{"formula": "Zn3S2Se", "sg": "Cmc21", "case": "(110) face, 3.8 Å thin film", "xc": "HSE", "E_vac − E_CBM [eV]": 2.78}